Calculated properties

HISS run on CGe₂Si₂Zr (Imm2), +3% (100) biaxial strain finished: computed band gap = 0.00 eV
DFT-r2SCAN run on AgTi (P6̄m2) finished: density of states within about 0.2 eV of the Fermi level = 0.674 states/eV per atom, Drude plasma energy (mean over directions) = 2.873 eV, Drude plasma energy (in the basal plane) = 3.278 eV, Drude plasma energy (along c) = 1.809 eV, resistivity times mean free path, ρλ (mean over directions) = 20.59 10⁻¹⁶ Ω m², resistivity times mean free path, ρλ (in the basal plane) = 16.25 10⁻¹⁶ Ω m²